Q: What does r²SCAN give for the Ba2PtSi (010) surface [Amm2] (10.1 Å thick film)?
A: The work function is 2.65 eV.

Task: estimate the r²SCAN result for the Mg2RhAu (110) surface [P4/mmm] (6.9 Å thick film).
Answer: work function 4.24 eV

Task: estimate the r²SCAN result for the Ta6Mo (101) surface [I4/mmm] (9.6 Å thick film).
Answer: work function 3.70 eV

Task: estimate the GGA-PBEsol result for the CaLa3Pt2 (110) surface [Pmc21] (4.3 Å thick film).
Answer: work function 2.75 eV

Q: What does r²SCAN+D3(BJ) give for the (10-11) surface of CuAl4 [R-3m] (12.1 Å film)?
A: The work function is 4.30 eV.

Task: estimate the HISS result for the FePd2Cu (100) surface [I4/mmm] (7.8 Å thick film).
Answer: work function 4.51 eV

Task: estimate the vdW-DF2 result for the (100) surface of FeRh2Pt [I-4m2] (5.7 Å film).
Answer: work function 5.34 eV

Q: What does GGA-PBEsol give for the TiMn2Ga3 (100) surface [Cmmm] (7.6 Å thick film) (remark: doubtful)?
A: The work function is 4.37 eV.

Q: What does HSE give for the (11-20) surface of Ru3Ni [P-6m2] (8.0 Å film)?
A: The work function is 4.40 eV.

Task: estimate the GGA-PBEsol result for the KRh2P2 (100) surface [I4/mmm] (3.9 Å thick film).
Answer: work function 4.39 eV

Q: What does HSE give for the Pt3Ni5 (110) surface [P4/mmm] (9.4 Å thick film) (remark: doubtful)?
A: The work function is 4.63 eV.

Task: estimate the GGA-PBEsol result for Al_Ge (4-fold site) in a sheet of Ge2Te3 (3.57% Al substitution).
Answer: work function 4.93 eV

Q: What does GGA-PBEsol give for the (110) surface of PtGe2 [Pnnm] (4.2 Å film)?
A: The work function is 4.91 eV.

Q: What does r²SCAN+SOC give for the WRu2Zn (110) surface [Fm-3m] (4.3 Å thick film)?
A: The work function is 4.88 eV.

Task: estimate the HSE result for the (001) surface of ScZr2P [Cmcm] (12.5 Å film).
Answer: work function 3.27 eV

Q: What does GGA-PBEsol give for the (001) surface of FeNi2 [I41/amd] (10.5 Å film)?
A: The work function is 4.88 eV.

Q: What does DFT-LDA give for the ScAsTe (100) surface [P4/nmm] (9.7 Å thick film)?
A: The work function is 4.84 eV.

Q: What does r²SCAN+SOC give for the BaZrIr (100) surface [P4/nmm] (9.3 Å thick film)?
A: The work function is 2.64 eV.

Task: estimate the HSE result for the (001) surface of EuIn2Ir4Ge4 [I-42m] (8.7 Å film).
Answer: work function 4.95 eV

Q: What does HSE give for a thin film exposing the (001) face of Ir6NiGa5 (roughly 13 Å in thickness, corresponding to a {110} face of the cubic parent) (remark: doubtful)?
A: The work function is 5.05 eV.

Task: estimate the r²SCAN result for a thin film exposing the (110) face of La3AuZn2 (thickness ≈ 8 Å, Cu substituted for the outermost Au).
Answer: work function 3.02 eV

Task: estimate the r²SCAN result for the Ta3Zn2N (001) surface [P4132] (6.9 Å thick film).
Answer: work function 4.02 eV

Task: estimate the GGA-PBEsol result for the Ti2Cu3Al (10-10) surface [P63/mmc] (12.8 Å thick film).
Answer: work function 4.00 eV

Task: estimate the r²SCAN+SOC result for the (010) surface of CaAu2Zn5 [Immm] (11.1 Å film).
Answer: work function 3.93 eV

Q: What does r²SCAN give for the (100) surface of RuIr2Co [I4/mmm] (7.5 Å film) (remark: doubtful)?
A: The work function is 5.07 eV.

Q: What does HISS give for a thin film exposing the (101) face of ScAgAs2 (approximately 11 Å thick, indexed in the ordered unit cell, with Cd on the outermost Ag sites)?
A: The work function is 3.16 eV.

Q: What does HSE give for the MgCu5 (100) surface [C2/m] (15.5 Å thick film)?
A: The work function is 4.27 eV.

Task: estimate the vdW-DF3-opt2 result for a (100) film of WPd3 (about 9 Å thick ({0001} on the underlying hexagonal axes), with Au for the outermost Pd).
Answer: work function 5.39 eV

Q: What does HISS give for the Zr2Ni3Sn2 (11-20) surface [R3m] (8.7 Å thick film)?
A: The work function is 4.18 eV.

Task: estimate the HSE result for a thin film exposing the (100) face of PdAg3 (thickness ≈ 12 Å, indexed as {0001} in the underlying hexagonal cell, Au substituted for the outermost Ag).
Answer: work function 5.04 eV

Q: What does HISS give for a thin film exposing the (0001) face of Ru4Co (~11 Å slab cut parallel to {111} of the cubic parent structure, with Ir occupying the outermost Ru sites) (remark: doubtful)?
A: The work function is 5.41 eV.

Task: estimate the vdW-DF2 result for a thin film exposing the (110) face of Ta5W4Ru (thickness ≈ 9 Å, Cu substituted for the outermost Ru).
Answer: work function 4.95 eV